HSE06 predicts that a Si dangling bond (backed by three N) near the interface of SiO2 on Si3N4 (model 2) (5.4 Å into the amorphous Si3N4 from interface 1) (remark: one site in one model; a metastable level; this method missed its lab check) has a (+1/0) charge transition level above the a-Si3N4 VBM of 1.80 eV.